{"compound": "a-InGaZnO₄ obtained at a quenching rate of 270 K ps⁻¹", "system": "Zn atom (bonded to 4 O; 2.44 Å from the defect) at interstitial H (charge +1; as a hydroxyl; nearest metals Zn at 2.4 Å, Zn at 2.6 Å, In at 2.7 Å, Ga at 3.0 Å and In at 3.0 Å)", "method": "HSE06 on r2SCAN geometries", "remark": "such values missed their lab check; a learned potential made the glass; includes a lasting rearrangement of the glass", "C_Q (e²qQ/h) of ⁶⁷Zn [MHz]": 20.1}
{"compound": "α-quartz SiO₂", "space_group": "P3₂21, trigonal", "system": "pair made of a carbon substitutional on oxygen and a magnesium substitutional on silicon, charge -1, spin 1/2, about C1 symmetry, nucleus: Si with 4 O at 1.60 to 1.63 Å, 2.9 Å from the atom with the most spin", "method": "PBEsol on HSE06 geometries", "site spin magnetisation (Voronoi-cell integration) [electrons]": 0.013}